r²SCAN on PBEsol geometries run on Ta2N (ditantalum nitride) [P-3m1, trigonal], random vacancies on the Ta sublattice, 12.1 defects per 100 lattice sites, i.e. 18% of the Ta sublattice finished: approximate relative contribution of tantalum to the PDOS at E_F = 92 %, approximate relative contribution of nitrogen to the PDOS at E_F = 8 %
r²SCAN+rVV10//rev-vdW-DF2 run on the reaction N2H4* → 2 NH2* on Mo(110) precovered with 1.1 PhEt per nm², 1.75 nm² cell, PhEt: ethylbenzene (remark: the same calculation in rev-vdW-DF2 missed its lab check on clean surfaces' barriers; any barrier to entering the layer is left out) finished: apparent activation barrier, referenced to the gas-phase reactant = -1.26 eV
DFT-HSE06 run on diamond cubic silicon, scandium on a lattice site, lowest-energy configuration for each charge state finished: charge-state +1 relaxation volume, Fermi level pinned to the valence band edge = 4.7 Å3, relaxation volume in charge state +1 with the Fermi level at the conduction band minimum = 1.9 Å3, dΔE_f/dε for (001) in-plane biaxial strain (positive in tension), q = +1, ε_F = 0 at the VBM = -36 meV/%, minimum ∂E_form/∂ε over orientations, uniaxial tension along [110] with lateral relaxation, charge state +1, Fermi level at E_v = -88 meV/%, maximum strain derivative of the defect formation energy over orientations, uniaxial tension along [110], charge state +1, Fermi level at the VBM = 54 meV/%
DFT-HSE06 run on charge-compensated Co-doped tetragonal ZrO2 (P42/nmc) with Co on 3.12% of cation sites and vacancies on 1.56% of O sites, fully relaxed Zr31CoO63 supercell, one special quasi-random structure (remark: not checked against measurements) finished: orientationally averaged ε_∞ = 4.70
DFT-HSE06 run on an O vacancy in amorphous In-Zn oxide (In:Zn = 2:1), 168-atom sample no. 5 (remark: a learned potential made the glass; not checked against measurements; the RPA puts such levels lower in energy; corrected for the glass's own relaxation) finished: E_CBM − ε(+2/0), each charge state in its own ground-state site = -0.55 eV
DFT-r2SCAN run on amorphous InGaZnO4 with a low mass density of 5.24 g cm⁻³, In atom (neighbours O at 2.00, 2.03, 2.15 and 2.20 Å; nearest metal Zn at 3.11 Å; 2.33 Å from the defect) at an O vacancy (charge +2; the missing O was bonded to 1 In, 1 Ga and 1 Zn; nearest metals In at 2.3 Å, Zn at 2.4 Å, Ga at 2.8 Å, In at 3.1 Å and Ga at 3.4 Å) (remark: such values missed their lab check, which had only other elements; a learned potential made the glass) finished: indium-115 quadrupolar coupling C_Q = 665 MHz, electric-field-gradient (EFG) asymmetry η = 0.55
HSE06 ΔSCF on r²SCAN+rVV10 geometries run on low-cristobalite SiO2 (101) facet terminated by single silanols at 4.9/nm², C atom (in a molecule with no bond to the surface; bonded to 2 H, N and C; one of 8 alike) of intact adsorbed Hf(NEt2)4, surface coverage 0.61 nm⁻² (remark: its lab check passed, but had no case like this; at best metastable, as a reacted form is lower) finished: binding energy E_b of the carbon 1s level with respect to the vacuum level of the surface without adsorbates (calibrated to one measured line) = 291.05 eV
transition-state theory on RPBE run on single hydrogen atom on the (0001) face of cobalt (remark: the same calculation in r2SCAN+rVV10 missed its lab check on barriers) finished: site-to-site jump frequency per path along the easiest direction at 25 °C = 3.9e+10 s⁻¹, site-to-site jump frequency per path along the easiest direction at 100 °C = 1.3e+11 s⁻¹, site-to-site jump frequency per path along the easiest direction at 250 °C = 5.3e+11 s⁻¹